Q: What does r2SCAN+rVV10 give for Rb2HoYSe4 in P2/m?
A: The ΔEf is -2.0 eV per atom.

Task: estimate the r2SCAN+U result for Na2CoN4O12 in P21/c.
Answer: ΔEf -0.9 eV per atom

Q: What does r2SCAN give for Ti3Bi3YO12 in Pc?
A: The ΔEf is -2.7 eV per atom.

Q: What does r2SCAN give for CaTi4N6 in Cmcm?
A: The ΔEf is -1.7 eV per atom.

Task: estimate the r2SCAN+rVV10 result for C10H14Cl2N8O3 in P-1.
Answer: ΔEf -0.3 eV per atom

Task: estimate the r2SCAN+rVV10 result for ZrFr2Br6 in Fm-3m.
Answer: ΔEf -1.9 eV per atom

Q: What does r2SCAN give for Ni5Sc in F-43m?
A: The ΔEf is -0.2 eV per atom.

Task: estimate the r2SCAN+rVV10 result for Y4SrSe6 in Cmcm.
Answer: ΔEf -2.2 eV per atom

Measurements on SrC2 (tetragonal, I4/mmm) find a formation enthalpy of -84.5 kJ/mol (298 K).
Task: estimate the r2SCAN result for strontium acetylide in Immm.
Answer: ΔEf -0.1 eV per atom

Q: What does r2SCAN+U give for SnCoF6 in R-3?
A: The ΔEf is -2.6 eV per atom.

Q: What does r2SCAN+rVV10 give for Pu2ThI6 in R3m?
A: The ΔEf is -1.3 eV per atom.

Q: What does r2SCAN give for Ag4PdMg5 in P4/mmm?
A: The ΔEf is -0.3 eV per atom.

Q: What does r2SCAN give for Ir5Ni2Y2 in R-3m?
A: The ΔEf is -0.6 eV per atom.

Task: estimate the r2SCAN+U+rVV10 result for WCs2Br4F2 in I4/mmm.
Answer: ΔEf -1.8 eV per atom

Q: What does r2SCAN give for SnCu2Sr2 in Immm?
A: The ΔEf is -0.3 eV per atom.

Q: What does r2SCAN give for Sr6Ag5Ga in Immm?
A: The ΔEf is -0.3 eV per atom.